DFT results

Q: What does PBEsol+DMFT at 600 K give for Fe2OCl4·4H2O (P-42m, #111) (double counting: following, kelvin: 600)?
A: The magnetic ions' share of the states at the poorer edge of the gap by DMFT, taken as 0 if there is no gap or a wide band sets it is 47 %.